Calculations on Nb2O6Sn in C2/c with HSE06 yield a computed minimum direct energy gap of 2.63 eV and a computed band-gap energy (incl. SOC) of 2.50 eV. As measured, it has an optical gap of 2.3 eV (powder, diffuse reflectance). With HSE06, we obtain for Ag2O3 in Fdd2 a computed minimum direct energy gap of 1.96 eV and a computed band-gap energy (incl. SOC) of 1.71 eV. With HSE06, we obtain for BaMgPF in P4/nmm a computed minimum direct energy gap of 2.46 eV and a computed band-gap energy (incl. SOC) of 2.43 eV. With r2SCAN+rVV10, we obtain for NNd3Se3 in Pnma (remark: 4f levels left out) a computed minimum direct energy gap of 1.29 eV. With HSE06, we obtain for scheelite GeO4Zr a computed minimum direct energy gap of 5.90 eV. With HSE06, we obtain for Li2O3Ti in C2/c a computed minimum direct energy gap of 4.18 eV, a density of 3.55 g/cm^3 and an energy relative to competing phases of 9 meV/atom. Experimentally, Li2O3Ti (β, C2/c) has a density of 3.412 g/cm³ (ceramic, biphasic sample, nominal 50 mol% Li2O3Ti in Li4SiO4, XRD Rietveld refinement). Calculations on LaSb3Se6 in P21/m with HSE06 yield a computed minimum direct energy gap of 1.03 eV, a density of 5.74 g/cm^3 and an energy relative to competing phases of 54 meV/atom. Calculations on Mg3Nb2O8 in C2/m with HSE06 yield a computed minimum direct energy gap of 5.95 eV. With HSE06, we obtain for Sb2O2(SO3) in Aem2 a computed minimum direct energy gap of 3.88 eV and a computed band-gap energy (incl. SOC) of 3.77 eV. With HSE06, we obtain for Ag2S3 in Fdd2 a computed minimum direct energy gap of 2.23 eV, a computed band-gap energy (incl. SOC) of 2.21 eV, a density of 4.04 g/cm^3 and an energy relative to competing phases of 59 meV/atom. With HSE06, we obtain for Rb2AgNbTe4 in Fddd a computed minimum direct energy gap of 1.92 eV. With HSE06, we obtain for chalcopyrite GaLiTe2 a computed minimum direct energy gap of 2.64 eV and a computed band-gap energy (incl. SOC) of 2.24 eV. Experimentally, GaLiTe2 (I-42d) has a band gap of 2.31 eV (chalcopyrite).